DFT results

When aqueous [Ce(HSO4)(H2O)7]²⁺ (square antiprismatic, doublet, ligand bound by 1 sulfuryl O, protonated at sulfuryl O; ligand, in any protonation state: sulfate) is calculated with ωB97M-V/SMD//B3LYP-D4 with no outer waters, the Ce charge in Knizia's intrinsic atomic orbital scheme is 1.56 e, the intrinsic atomic orbital charge on the hydrogen sulfate ligand is -0.8 e, the average IAO charge per water ligand is 0.18 e, the highest IAO charge on any H atom is 0.439 e and the Ce spin population is 1.01.
We ran ωB97M-V/SMD//B3LYP-D4 with no outer waters on the aqueous [Ce(HO<sub>2</sub>)(OH)(H<sub>2</sub>O)<sub>5</sub>]⁺ ion (distorted dodecahedral, doublet, ligand bound by 1 O and 1 OH, protonated at coordinated O; ligand, in any protonation state: peroxide) and found that its Ce charge in Knizia's intrinsic atomic orbital scheme is 1.32 e, its partial charge of the coordinated HO<sub>2</sub> group in the intrinsic atomic orbital basis is -0.56 e, its average IAO charge per water ligand is 0.15 e, its hydroxo ligand charge q(OH) from IAO population analysis is -0.51 e, its highest IAO charge on any H atom is 0.428 e and its Ce spin population is 1.01.